{"compound": "hexagonal LiIO3", "space_group": "P6_3", "system": "Vac_I^× center, 30 atoms per supercell", "method": "DFT (PBE)", "total magnetic moment per cell [μB]": 1, "highest spin magnetic moment among all atomic sites [μB]": 0.340}
{"compound": "trigonal SnSi5Ge6", "space_group": "P3m1", "system": "In_Sn center, 1-in-4 replacement", "method": "DFT-LDA", "remark": "doubtful", "total magnetic moment per cell [μB]": 0.000, "highest spin magnetic moment among all atomic sites [μB]": 0.000}
{"compound": "β-Sn3N4", "space_group": "P6_3/m", "system": "Ge_N center (site 2 of 2), 1-in-16 replacement", "method": "DFT (PBEsol)", "remark": "doubtful", "total magnetic moment per cell [μB]": 0.328, "highest spin magnetic moment among all atomic sites [μB]": 0.016}
{"compound": "hexagonal WMoS2Se2", "space_group": "P-6m2", "system": "F_S center, 1-in-8 replacement", "method": "DFT-LDA", "total magnetic moment per cell [μB]": 0.996, "highest spin magnetic moment among all atomic sites [μB]": 0.265}
{"compound": "SnSiO4", "space_group": "Pc", "system": "N substituting for O (site 3 of 4), 6.25% N", "method": "r2SCAN meta-GGA", "total magnetic moment per cell [μB]": 1}
{"compound": "InAlN2", "space_group": "I-42d", "system": "neutral Al vacancy, 32-atom cell", "method": "DFT (PBE)", "total magnetic moment per cell [μB]": 3}
{"compound": "t-HfO2", "system": "Vac_Hf^× center, 24 atoms per supercell", "method": "DFT (PBEsol)", "total magnetic moment per cell [μB]": 4, "highest spin magnetic moment among all atomic sites [μB]": 0.546}
{"compound": "InAl2N3", "space_group": "Cm", "system": "neutral N vacancy (site 3 of 6), 36-atom cell", "method": "WC", "remark": "doubtful: the moment doesn't fit the electron count, so bands are partly filled on this k-mesh", "total magnetic moment per cell [μB]": 0.630, "highest spin magnetic moment among all atomic sites [μB]": 0.023}
{"compound": "trigonal HfSnSSe3", "space_group": "P3m1", "system": "Vac_Hf^× center, 24 atoms per supercell", "method": "revTPSS", "remark": "doubtful: the moment doesn't fit the electron count, so bands are partly filled on this k-mesh", "total magnetic moment per cell [μB]": 0.556, "highest spin magnetic moment among all atomic sites [μB]": 0.087}
{"compound": "Bi2O2BrCl", "space_group": "Imma", "system": "Cd substituting for Bi (site 2 of 2), 1 in 8", "method": "PBE+D3(BJ)", "remark": "doubtful", "total magnetic moment per cell [μB]": 0.292, "highest spin magnetic moment among all atomic sites [μB]": 0.031}
{"compound": "rhombohedral Mg3InGaO6", "space_group": "R3m", "system": "N_O center (site 3 of 6), 1-in-18 replacement", "method": "DFT (PBE)", "total magnetic moment per cell [μB]": 1, "highest spin magnetic moment among all atomic sites [μB]": 0.740}
{"compound": "cubic HfOS", "space_group": "P2_13", "system": "Vac_Hf^× center, 24 atoms per supercell", "method": "r2SCAN meta-GGA", "remark": "doubtful: the moment doesn't fit the electron count, so bands are partly filled on this k-mesh", "total magnetic moment per cell [μB]": 3.77, "highest spin magnetic moment among all atomic sites [μB]": 0.545}